DFT results

Crystal  Space group  System  Functional  Remark  Result  lab value
AlNb6Sb  Pm-3  -  DFT (r2SCAN)  -  ρ_calc 8.165 g cm⁻³; mean NN distance 2.638 Å; a 5.237 Å; average distance from the Sb site to its 12 nearest neighbors 2.945 Å  -
CuAlSiTe4  I-4  -  mTASK  -  calculated min. direct gap 2.386 eV  -
Ga2Pt2ScIn  P-3m1  -  PET-MAD-S 1.6 (machine-learned potential)  without LO-TO splitting  highest optical phonon frequency at Γ 235 cm-1  -
Ga2Y6N  Fm-3m  -  DFT-PBEsol  -  bulk modulus 67 GPa  -
Cs2Cu2ZrTe4  C222  -1.5% biaxial strain in the (001) plane  hybrid DFT (HSE06)  -  calculated min. direct gap 2.409 eV; total energy per atom referenced to zero strain 2.701 meV atom⁻¹; average in-plane stress (tensile positive) -0.719 GPa  -
Cd3SbBr3  Pm-3m  (111)-plane biaxial strain: -3.6%  SCAN  -  DOS within ~0.2 eV of E_F 0.137 states/eV per atom; total energy per atom referenced to zero strain 18.89 meV atom⁻¹; average in-plane stress (tensile positive) -2.448 GPa  -
Hg2Mg3STe4  R3m  -  PET-OMat-S (machine-learned potential)  -  average volume per atom 33.1 Å³ per atom  -
cinnabar-type mercury selenide  P3221  shear strain of +1.2% between the [11-20] and [1-100] directions  TASK  -  optical absorption threshold at 10 per micron 2.668 eV; reflectance (589 nm) 28.92 %; index of refraction n for 589 nm light 3.324; extinction coefficient at 589 nm 0.097; index of refraction n for 193 nm light 1.062; extinction coefficient at 193 nm 1.375  unstrained HgSe (F-43m): refractive index = 3.46 (at 589 nm)
Zn4Cd3S3Te4  R3m  -  Stillinger-Weber (force field)  -  softest optical mode frequency at q = 0 (negative if unstable) 27.82 cm-1  -
Mo4ZrHfO16  C2  (001)-plane biaxial strain: +1%  DFT (r2SCAN)  -  a 11.62 Å; cell parameter along the b axis 7.935 Å; length of lattice vector c 7.459 Å; ρ_calc 5.239 g cm⁻³; mean NN distance 1.831 Å; shortest bond length from Hf to its first coordination sphere 2.122 Å  -
Ge2Sn2STe3  P4/mmm  -  DFT (r2SCAN)  -  formation energy per atom -0.10 eV atom⁻¹  -
Ni3Pd2GeSi3  Amm2  shear strain of +2.4% between the [010] and [100] directions  DFT (r2SCAN)  -  total energy per atom referenced to zero strain 1.393 meV atom⁻¹; τ 1.398 GPa  -
La2RbCsO4  P-6m2  -2% uniaxial deformation along [1-100]  DFT (r2SCAN)  -  calculated min. direct gap 3.511 eV  -
AcCsSe2  P63/mmc  -  DFT (r2SCAN)  -  average volume per atom 38.9 Å³ per atom  -
AlAu6Co  P4/mmm  -  PBEsol+DMFT  not the ground state  largest screened d-shell local moment in the paramagnetic phase 1.853 μB; largest instantaneous d-shell magnetic moment 1.943 μB  -
magnesium metagermanate  P21/m  -  optB88-vdW  doubtful: it includes the strain energy of another functional's geometry  formation energy per atom -2.20 eV atom⁻¹  MgGeO3 (phase not stated): formation enthalpy = -1208.3 kJ/mol (298 K)
ordered CdSe0.2Te0.8  I-4  -  MACE-MPA-0 (machine-learned potential)  -  average volume per atom 35.3 Å³ per atom  -
Mg2SiO4  Cmc21  -  revTPSS  -  calculated band gap 4.98 eV  Mg2SiO4 (forsterite, olivine, Pnma): band gap = 8.8 eV (approximate)
Cu2FeGaSe4  I-42m  -  v2-sregTM  -  net spin moment 0.45 Bohr magnetons per atom  -
SnNbS2Se2  C2/m  shear strain of +3% between the [010] and [001] directions  r2SCAN+D3(BJ)  -  mean NN distance 2.554 Å; shortest bond length from Nb to its first coordination sphere 2.487 Å; maximum first-shell bond length around niobium 2.606 Å  -
KBa2BiO5  Immm  -  DFT-PBEsol  -  bulk modulus 75 GPa  -
AlNiTa6  Pm-3  -  DFT-PBEsol  -  DOS within ~0.2 eV of E_F 1.350 states/eV per atom; Voigt–Reuss–Hill shear modulus 88.43 GPa; Hill Young's modulus E_H 231.5 GPa; elastic constant C11 380.3 GPa; elastic constant C12 113.2 GPa; elastic constant C44 66.71 GPa  -
Ag2Rb5KBr4  C2/m  -2.25% uniaxial deformation along [100]  DFT-PBEsol  -  average volume per atom 40.6 Å³ per atom  -
HgZn2MgS4  I-4  -  hybrid DFT (HSE06)  -  calculated band gap 2.61 eV  -